DFT results

* low-density a-InGaZnO4 (ρ = 4.75 g/cm³), Ga atom (bonded to 4 O; 3.93 Å from the defect) at an O vacancy holding two H (charge 0; as two H on metals; the missing O was bonded to 1 In, 1 Ga and 1 Zn; nearest metals Ga at 2.0 Å, Zn at 2.2 Å, In at 2.2 Å, Ga at 3.0 Å and Zn at 3.7 Å): r²SCAN (remark: not checked against measurements; a learned potential made the glass; with the core hole its sign may differ) ΔE_B(Ga 1s, initial state) with respect to the pristine-film Ga average 0.34 eV, initial-state Ga 1s core-level binding energy shift relative to the same atom in the defect-free structure 0.05 eV